Calculated properties

With PBE+D3(BJ), we obtain for Re3S4Cl [P-1] (-1.5% equibiaxial strain in (001)) a harmonic average of the effective mass of holes over crystal directions of 0.676 m_e, an elastic strain energy of 4.504 meV per atom and a half-trace of the in-plane stress tensor (compression negative) of -2.407 GPa.